{"formula": "h-BN", "sg": "P63/mmc", "case": "interstitial H, at the measured lattice, charge +1, C3v symmetry, atom: the defect's H, with 1 N as neighbours", "xc": "DFT (r2SCAN)", "H···A distance (A = nearest acceptor faced by N–H, here N) [Å]": 2.5, "D···A distance (N–H···N, nearest acceptor faced by the bond) [Å]": 3.41, "N–H···N bond angle for the closest acceptor that N–H points towards [degrees]": 146}
{"formula": "α-GaN", "case": "pair made of a hydrogen interstitial defect and a nitrogen self-interstitial, charge +1, C1 symmetry", "xc": "RPBE at r2SCAN's lattice", "H···N distance from the defect H atom to the nearest acceptor it points toward [Å]": 2.051, "nitrogen–hydrogen bond distance in the defect center [Å]": 1.039}